r2SCAN+rVV10 predicts that an interstitial O atom close to the interface of amorphous HfO2 with single-layer MoS2 (0.4 Å into the monolayer MoS2 from interface 1, bonded to 3 Hf at charge +1, bonded to 3 Hf at charge -2) (remark: one site in one model; one charge is only metastable; the glass itself may hold the carrier; includes a wider rearrangement of the stack; the defect moves or rebonds away from this site; not converged with the cell's size; its depth differs with its charge; the same calculation in HSE06 missed its lab check) has an ε(+1/0) − E_VBM (monolayer MoS2) of -0.92 eV.